Calculated properties

DFT-r2SCAN run on low-density a-InGaZnO4 model with ρ = 4.75 g·cm⁻³, O atom (bonded to 2 In and 2 Zn; 3.92 Å from the defect) at interstitial H (charge -1; as a hydroxyl; nearest metals Zn at 2.5 Å, In at 2.9 Å, Ga at 3.3 Å, Ga at 3.4 Å and Zn at 3.6 Å) (remark: not checked against measurements; a learned potential made the glass; it may ionize in a larger cell; metals trap two of the electrons, and in HSE06 such forms are almost never as stable as charge +1; without the cell's charged background, about 0.2 eV higher per unit of positive charge; with the core hole its sign may differ) finished: O 1s binding energy shift without final-state effects, relative to the O average in the defect-free film = -0.40 eV, initial-state contribution to the O 1s binding energy shift, referenced to the same atom with no defect present = -0.25 eV